Calculations on YCuO3 [Pnma] with r²SCAN+U with independent particles and r²SCAN+U's gap, at long wavelengths yield a long-wave birefringence by independent particles of 0.492 and a long-wave refractive index by independent particles of 3.05.

With r²SCAN with independent particles and G0W0's gap, at long wavelengths, we obtain for O44Sn23 [C2/m] a long-wave birefringence by independent particles of 0.115 and a long-wave refractive index by independent particles of 1.97.

Calculations on S4SrTb2 [Pnma] with r²SCAN+rVV10 with independent particles and HSE06's gap, at long wavelengths yield a long-wave birefringence by independent particles of 0.050 and a long-wave refractive index by independent particles of 2.36.

With r²SCAN+rVV10 with independent particles and HSE06's gap, at long wavelengths, we obtain for InS [R-3m] a long-wave birefringence by independent particles of 0.152 and a long-wave refractive index by independent particles of 2.55.

Calculations on LuNbO3 [Pnma] with r²SCAN with independent particles and HSE06's gap, at long wavelengths yield a long-wave birefringence by independent particles of 0.563 and a long-wave refractive index by independent particles of 2.96.

With r²SCAN with independent particles and G0W0's gap, at long wavelengths, we obtain for wolframite-type InVO4 [P2/c] a long-wave birefringence by independent particles of 0.193 and a long-wave refractive index by independent particles of 2.40.

Calculations on Ac2O7PrRh [Cmcm] with an independent-particle absorption spectrum (r²SCAN, shifted to HSE06's gap) (remark: 4f levels left out) yield a long-wave birefringence by independent particles of 0.134, a spread of the onset of absorption between polarisations of 0.03 eV, a long-wave refractive index by independent particles of 2.66, an electronic permittivity by independent particles of 7.05, a limiting solar efficiency of a film 50 nm thick of 18.4 % and a calculated height of the onset of absorption above the band gap of 0.12 eV.

Calculations on Rb2Te2 [Pbam] with r²SCAN+rVV10 with independent particles and HSE06's gap, at long wavelengths yield a long-wave birefringence by independent particles of 0.651 and a long-wave refractive index by independent particles of 2.37.